Simulation summary

Crystal  System  Theory  Remark  Result
MoO2Cl–Cl bond-breaking step MoO2Cl2* → MoO2Cl* + Cl* on Si-terminated t-MoSi2(112) with 4.0 N(CH3)2 nm⁻² preadsorbed  slab cell with a surface area of 1.24 nm²  r²SCAN+rVV10//rev-vdW-DF2  the same calculation in rev-vdW-DF2 missed its lab check on clean surfaces' barriers; the saddle has no imaginary mode on a rigid slab; the surface itself rearranges; any barrier to entering the layer is left out  E_TS relative to the gas-phase reactant -3.01 eV
decomposition Mo((CH3)3CN)2(N(CH3)2)2(a) → Mo((CH3)3CN)2(N(CH3)2)(a) + N(CH3)2(a) on pre-covered Mo(110), 4.6 CO nm⁻²  slab cell with a surface area of 1.75 nm²  rev-vdW-DF2  this method missed its lab check on clean surfaces' barriers; any barrier to entering the layer is left out  E_TS relative to the gas-phase reactant -4.02 eV
reaction Ni(CH2CHCH2)(Cp)* → Ni(CH2CHCH2)* + (Cp)* on Ni-terminated δ-Ni2Si(100) (axes b < a < c) precovered with 1.9 CH2CHCH2 per nm²  slab cell with a surface area of 1.05 nm²  RPBE//rev-vdW-DF2  the layer rearranges into a higher form than its reference, and a lower one may exist  E_TS relative to the gas-phase reactant 0.71 eV
HCHO* → CH2* + O* step on an Ir(111) slab with 2.5 Me-amd per nm² already adsorbed  1.61 nm² cell, Me-amd: N,N'-dimethylacetamidinate  rev-vdW-DF2  this method missed its lab check on clean surfaces' barriers; any barrier to entering the layer is left out  E_TS relative to the gas-phase reactant -0.02 eV
splitting of adsorbed Ti(CH3)Cl3 into adsorbed Ti(CH3)Cl2 and one chlorine adatom on Al-terminated Al3Ti(110) with aluminum predeposited at an areal density of 17.1 atoms/nm²  slab cell with a surface area of 1.4 nm²  RPBE//rev-vdW-DF2  DFT didn't follow the whole path  E_TS relative to the gas-phase reactant 0.62 eV
reaction Co(iPr-amd)2* → Co(iPr-amd)* + iPr-amd* on Si-terminated CoSi2(111) precovered with 6.1 Co per nm²  1.49 nm² cell, iPr-amd: N,N'-diisopropylacetamidinate  rev-vdW-DF2  this method missed its lab check on clean surfaces' barriers; DFT didn't follow the whole path  E_TS relative to the gas-phase reactant -3.44 eV
SiH3CH3_ad → CH3_ad + SiH3_ad on Nb-precovered NbSi2(10-12) (Si-term., 16.9 Nb_ad/nm²)  slab cell with a surface area of 1.53 nm²  optB88-vdW//rev-vdW-DF2  the same calculation in rev-vdW-DF2 missed its lab check on clean surfaces' barriers; the surface itself rearranges; the layer rearranges into a lower form than its reference; the layer is metastable; only an estimate, as no saddle converged  E_TS relative to the gas-phase reactant -1.62 eV
the reaction Rh(C2H4)2(Cp)* → Rh(C2H4)(Cp)* + C2H4* on Rh(100)  -  RPBE//rev-vdW-DF2  an earlier saddle may be higher  E_TS relative to the gas-phase reactant -0.51 eV
reaction ScCp3* → ScCp2* + (Cp)* on Sc/Si-terminated ScSi(010) (axes c < a < b)  -  r²SCAN+rVV10//rev-vdW-DF2  the same calculation in rev-vdW-DF2 missed its lab check; only an estimate, as no saddle converged  E_TS relative to the gas-phase reactant -1.91 eV
reaction Ti(CH3)Cl3* → Ti(CH2)Cl3* + H* on Al-terminated γ-TiAl(110) precovered with 17.5 Al per nm²  slab cell with a surface area of 1.37 nm²  optB88-vdW//rev-vdW-DF2  the same calculation in rev-vdW-DF2 missed its lab check on clean surfaces' barriers; DFT didn't follow the whole path  E_TS relative to the gas-phase reactant -0.11 eV; coverage-induced shift of the transition-state energy from its clean-surface value, both relative to the gas phase 0.86 eV
the reaction CH3CH2I* → C2H5* + I* on Ru(0001) precovered with 1.3 dmbd per nm²  1.59 nm² cell, dmbd: 2,3-dimethylbutadiene  RPBE//rev-vdW-DF2  any barrier to entering the layer is left out; further bonds break past the saddle  E_TS relative to the gas-phase reactant -0.03 eV
surface reaction SiH2I2* → SiHI2* + H* on CsCl-type RuSi (110), Ru/Si-terminated, carrying 5.1 I per nm² beforehand  slab cell with a surface area of 0.97 nm²  RPBE//rev-vdW-DF2  -  E_TS relative to the gas-phase reactant 1.86 eV
dissociation of Co(CO)3(NO)* into Co(CO)2(NO)* and CO* on the Co/Si-terminated CoSi(100) surface precovered with 13.7 Si atoms per nm²  slab cell with a surface area of 1.17 nm²  RPBE//rev-vdW-DF2  -  E_TS relative to the gas-phase reactant 0.22 eV
the reaction WO2F2* → WO2F* + F* on Si-terminated tetragonal WSi2(112) precovered with 4.8 O per nm²  1.24 nm² cell  r²SCAN+rVV10//rev-vdW-DF2  the same calculation in rev-vdW-DF2 missed its lab check on clean surfaces' barriers; the barrier may be too high, as the path starts above the reactants' lowest state; the saddle has no imaginary mode on a rigid slab; the surface itself rearranges; any barrier to entering the layer is left out  E_TS relative to the gas-phase reactant -3.31 eV
reaction Al(iPr-amd)Cl2* → Al(iPr-amd)Cl* + Cl* on Al/Cu-terminated θ-CuAl2(101)  iPr-amd: N,N'-diisopropylacetamidinate  RPBE//rev-vdW-DF2  -  E_TS relative to the gas-phase reactant 0.87 eV
elementary step SiH3CH3* → SiH2CH3* + H* on NiSi(111) (Ni/Si termination, CH3 precoverage 5.2 nm⁻²)  slab cell with a surface area of 1.16 nm²  rev-vdW-DF2  this method missed its lab check on clean surfaces' barriers; any barrier to entering the layer is left out; DFT didn't follow the whole path  E_TS relative to the gas-phase reactant 0.26 eV
elementary step Al(CH3)2Cl* + * → Al(CH3)2* + Cl* on Co(0001)  -  RPBE//rev-vdW-DF2  it probably has a faster way to split; only an estimate, as no saddle converged; a reactant or product has no intact minimum; further bonds break past the saddle  E_TS relative to the gas-phase reactant 0.84 eV
reaction Ni(EtCp)2* → Ni(cyclo[C(CHCH3)CHCHCHCH])(EtCp)* + H* on Al/Ni-terminated NiAl(110) precovered with 2.4 (EtCp) per nm²  slab cell with a surface area of 1.64 nm²  RPBE//rev-vdW-DF2  the barrier may be too high, as the path starts above the reactants' lowest state; the layer rearranges into a higher form than its reference, and a lower one may exist; the search may have missed a lower arrangement of the layer  E_TS relative to the gas-phase reactant 3.39 eV; coverage-induced shift of the transition-state energy from its clean-surface value, both relative to the gas phase 1.99 eV
reaction SiH3CH3* → CH3* + SiH3* on Si-terminated C54-TiSi2(111) precovered with 8.8 Br per nm²  slab cell with a surface area of 1.36 nm²  RPBE//rev-vdW-DF2  the layer has a lower arrangement that the search missed; the surface itself rearranges; the search may have missed a lower arrangement of the layer; may include a further rebuilding of the surface; the layer is metastable; only an estimate, as no saddle converged  E_TS relative to the gas-phase reactant 3.38 eV
the reaction Zr(N(CH3)2)3(Cp)* → Zr(N(CH3)2)2(Cp)* + N(CH3)2* on Al-terminated D023-ZrAl3(110)  -  RPBE//rev-vdW-DF2  -  E_TS relative to the gas-phase reactant 0.95 eV
dissociation of adsorbed Si2H6 into 2 adsorbed SiH3 on the Si-terminated Mo3Si(110) surface precovered with 5.9 I per nm²  slab cell with a surface area of 1.35 nm²  rev-vdW-DF2  this method missed its lab check on clean surfaces' barriers; the layer rearranges into a higher form than its reference, and a lower one may exist  E_TS relative to the gas-phase reactant 1.46 eV
H transfer to the surface (SiH2Cl2* → SiHCl2* + H*) on the Si-terminated TaSi2(10-12) slab with a preadsorbed Cl layer of 9.2 atoms nm⁻²  slab cell with a surface area of 1.53 nm²  optB88-vdW//rev-vdW-DF2  the same calculation in rev-vdW-DF2 missed its lab check on clean surfaces' barriers; the layer has a lower arrangement that the search missed; the barrier may be too high, as the path starts above the reactants' lowest state; the surface itself rearranges; counts from the reactant's rearranged layer; the top may be too high, as its layer is in a higher form than the reactant's; may include a further rebuilding of the surface; the layer is metastable  E_TS relative to the gas-phase reactant 2.10 eV
AlH(CH3)2_ad → AlH(CH3)_ad + CH3_ad on Ta-precovered Al3Ta(110) (Al-term., 17.9 Ta_ad/nm²)  slab cell with a surface area of 1.4 nm²  optB88-vdW//rev-vdW-DF2  the same calculation in rev-vdW-DF2 missed its lab check on clean surfaces' barriers; the barrier may be too high, as the path starts above the reactants' lowest state; further bonds break past the saddle  E_TS relative to the gas-phase reactant -3.17 eV; coverage-induced shift of the transition-state energy from its clean-surface value, both relative to the gas phase -2.04 eV
reaction RhCl(CO)2* → Rh(CO)2* + Cl* on Si-terminated MnP-type RhSi(011) (axes b < a < c) precovered with 7.6 Cl per nm²  slab cell with a surface area of 1.58 nm²  r²SCAN+rVV10//rev-vdW-DF2  the same calculation in rev-vdW-DF2 missed its lab check on clean surfaces' barriers; the layer rearranges into a higher form than its reference, and a lower one may exist; any barrier to entering the layer is left out  E_TS relative to the gas-phase reactant -2.19 eV